{"formula": "Cs₂HfBr₂Cl₃I", "sg": "Fmm2", "xc": "r2SCAN meta-GGA", "S-wave velocity of the polycrystalline material [km s⁻¹]": 1.194, "elastic-constant Debye temperature TD [K]": 119.2}
{"formula": "double perovskite Sr₂CoNbO₆", "sg": "Fm3̄m", "case": "substitutional Cl on the O site (Cl_O), 1/24 substitution", "xc": "HSE06 hybrid DFT", "remark": "doubtful: it includes the strain energy of another functional's geometry", "substitution energy [eV]": 2.53}